Simulation summary

| formula | symmetry | system | theory | result |
|---|---|---|---|---|
| MgCd3Te4 | Amm2 | Ag(Mg) defect | the study of a defect (r²SCAN+rVV10, against HSE06's band edges, with one trapped carrier's self-interaction removed) | defect formation energy at mid-gap under the most favorable growth conditions 0.30 eV |
| LaTa7O19 (lanthanum heptatantalate) | P-6c2 | Al(i) defect | the study of a defect (r²SCAN, against HSE06's band edges) | defect formation energy at mid-gap under the most favorable growth conditions -3.54 eV; energy to form the interstitial from its elemental reservoir at a mid-gap Fermi level -5.38 eV |
| ZnInGaO4 (IGZO) | R3m | Ca(In) defect | the study of a defect (r²SCAN, against HSE06's band edges, with one trapped carrier's self-interaction removed) | defect formation energy at mid-gap under the most favorable growth conditions 1.20 eV |
| In2SnS | I-42d | Li(i) defect | the study of a defect (r²SCAN+rVV10, against HSE06's band edges) | defect formation energy at mid-gap under the most favorable growth conditions 0.42 eV; energy to form the interstitial from its elemental reservoir at a mid-gap Fermi level -1.15 eV |
| alacranite (As8S9) | P2/c | P on S's site | the study of a defect (r²SCAN+rVV10, against HSE06's band edges) | defect formation energy at mid-gap under the most favorable growth conditions 1.71 eV |
| SnGeO4 | Cmmm | Li(i) defect | the study of a defect (r²SCAN, against HSE06's band edges) | defect formation energy at mid-gap under the most favorable growth conditions -0.19 eV; energy to form the interstitial from its elemental reservoir at a mid-gap Fermi level -2.49 eV |
| Bi3(Se2O5)(SeO3)3F | P2_1 | v(O) defect | the study of a defect (r²SCAN, against HSE06's band edges) | defect formation energy at mid-gap under the most favorable growth conditions 1.27 eV |
| Mg2CdSe3 | Cc | F(i) defect | the study of a defect (r²SCAN+rVV10, against HSE06's band edges) | defect formation energy at mid-gap under the most favorable growth conditions 0.85 eV; energy to form the interstitial from its elemental reservoir at a mid-gap Fermi level -3.52 eV |
| LiNbO3-type zinc tin trioxide | - | S(i) defect | the study of a defect (r²SCAN, against HSE06's band edges) | defect formation energy at mid-gap under the most favorable growth conditions 1.22 eV; energy to form the interstitial from its elemental reservoir at a mid-gap Fermi level 0.67 eV |
| Al2SbAs | I-42d | Ge(As) defect | the study of a defect (r²SCAN+rVV10, against HSE06's band edges) | defect formation energy at mid-gap under the most favorable growth conditions 0.28 eV |
| Cd2Si2As3P | C2 | H(i) defect | the study of a defect (r²SCAN, against HSE06's band edges) | defect formation energy at mid-gap under the most favorable growth conditions 1.59 eV |
| sinoite (disilicon dinitride oxide) | - | Na(i) defect | the study of a defect (r²SCAN, against HSE06's band edges) | defect formation energy at mid-gap under the most favorable growth conditions 0.13 eV; energy to form the interstitial from its elemental reservoir at a mid-gap Fermi level -0.64 eV |
| MgAs2 | I4_122 | Sc(As) defect | the study of a defect (r²SCAN, against HSE06's band edges) | defect formation energy at mid-gap under the most favorable growth conditions 3.59 eV |
| Ba7SrTi8O24 | I4mm | Bi on Ti's site | the study of a defect (r²SCAN, against HSE06's band edges) | defect formation energy at mid-gap under the most favorable growth conditions 0.81 eV |
| HgZn3S4 | Pmn2_1 | P(S) defect | the study of a defect (r²SCAN, against HSE06's band edges) | defect formation energy at mid-gap under the most favorable growth conditions 1.35 eV |
| BaCa6O(PO4)4 | R-3m | Mg(i) defect | the study of a defect (r²SCAN, against HSE06's band edges) | defect formation energy at mid-gap under the most favorable growth conditions 2.43 eV; energy to form the interstitial from its elemental reservoir at a mid-gap Fermi level 0.69 eV |
| Al2Ge2O7 | C2/c | Mg(i) defect | the study of a defect (r²SCAN, against HSE06's band edges) | defect formation energy at mid-gap under the most favorable growth conditions 1.11 eV; energy to form the interstitial from its elemental reservoir at a mid-gap Fermi level -2.46 eV |
| o-trizirconium tetranitride | - | Ti(Zr) defect | the study of a defect (r²SCAN, against HSE06's band edges) | defect formation energy at mid-gap under the most favorable growth conditions 0.60 eV |
| In3AlAs4 | P-43m | Pt(Al) defect | the study of a defect (r²SCAN+rVV10, against HSE06's band edges) | defect formation energy at mid-gap under the most favorable growth conditions 2.70 eV |
| monoclinic arsenic(III) selenide | P2_1/c | Sn(As) defect | the study of a defect (r²SCAN+rVV10, against HSE06's band edges) | defect formation energy at mid-gap under the most favorable growth conditions 0.76 eV |
| Al7BN8 | Cm | Co(i) defect | the study of a defect (r²SCAN, against HSE06's band edges) | defect formation energy at mid-gap under the most favorable growth conditions 2.93 eV; E_f(Co_i) at E_F = E_VBM + E_g/2 with μ_Co at its elemental value 2.93 eV |
| AgInS2 | Pna21 | interstitial N | the study of a defect (r²SCAN, against HSE06's band edges) | defect formation energy at mid-gap under the most favorable growth conditions 3.51 eV; energy to form the interstitial from its elemental reservoir at a mid-gap Fermi level 2.48 eV |
| InAl2As3 | Cc | Mn(In) defect | the study of a defect (r²SCAN+rVV10, against HSE06's band edges) | defect formation energy at mid-gap under the most favorable growth conditions 0.48 eV; defect formation energy E_f (most stable site, E_F at mid-gap, growth conditions favoring the defect) 0.48 eV |
| zinc-blende InAs | F-43m | Li on In's site | the study of a defect (r²SCAN+rVV10, against HSE06's band edges) | defect formation energy at mid-gap under the most favorable growth conditions 1.70 eV |